First-principles data

Compound, Symmetry, System, Theory, Remark, Result, measured
Ca3SbCl3, Pm-3m, -, GGA-PBEsol, -, reciprocal of the direction-averaged inverse hole effective mass 0.338 m0; shear modulus (VRH average) 22.50 GPa; E_Hill 55.67 GPa; C11 84.69 GPa; C12 10.59 GPa, -
WMo3, P4/mmm, on the lattice of NbMo3, GGA-PBEsol, -, phonon contribution to the basal-plane electrical resistivity at 300 K 6.006 μΩ·cm; 300 K lattice-scattering resistivity along c 6.025 μΩ·cm; EPC constant λ 0.396; electron mean free path (EMFP) at 300 K 12.77 nm, -
trigonal Ta2VWC2 (tantalum vanadium tungsten carbide), P3m1, -, revPBE, -, calculated band gap E_g 0.00 eV, -
cubic K4H3I, Pm-3m, -, GGA-PBEsol, -, bulk modulus B 13 GPa, -
rock-salt yttrium monosulphide, -, "+1.6% (001) biaxial strain, out-of-plane dimension fixed", PET-OMAD-S (machine-learned potential), -, strain energy 8.009 meV/atom; average in-plane stress (tensile positive) 3.776 GPa, -
La2O2Te, I4/mmm, +3% biaxial strain in the (001) plane, GGA-PBE, -, calculated band gap E_g 2.05 eV, -
cubic ScPt2Ga intermetallic, Fm-3m, -, GGA-PBEsol, -, cell volume per atom 15.8 Å^3/atom, -
B2 ruthenium monosilicide, -, -, PET-OMAD-S (machine-learned potential), -, cell volume per atom 12.3 Å^3/atom, -
orthorhombic GaAl2As3 (gallium aluminum arsenide), Imm2, -, GGA-PBEsol, -, cell volume per atom 22.9 Å^3/atom, -
YInN2, P3m1, -, HSE06@PBE, -, calculated band gap E_g 1.51 eV, -
B2 TiRu, Pm-3m, -, optB88-vdW, -, electronic density of states near the Fermi level (within about 0.2 eV) 0.269 states/eV per atom; Fermi velocity averaged over the Fermi surface 7.070 10⁵ m/s, -
NaH, Fm-3m, -, GGA-PBEsol, -, electron effective mass 0.46 m0, -
zinc monoxide (ZnO), -, "biaxial ε_∥ = +1.5%, (0001) plane", PW91, -, reciprocal of the direction-averaged inverse hole effective mass 0.446 m0, "unstrained ZnO (wurtzite, P63mc): hole mass 0.59 m_e"
rhombohedral CaCSe3, R-3c, -, MACE-MPA-0 (machine-learned potential), doubtful: it relaxed to a cell whose proportions differ from the given one's by over 8%, wavenumber of the lowest-lying optical phonon at the Brillouin zone centre (negative if imaginary) -60.95 1/cm, -
smithsonite (ZnCO3), R-3c, at 5 GPa, GGA-PBEsol, -, ΔV/V -3.621 %, -
tetragonal YOs2Si2 (yttrium osmium silicide), I4/mmm, -, GGA-PBEsol, -, electron-phonon resistivity at 300 K 15.9 μΩ·cm, -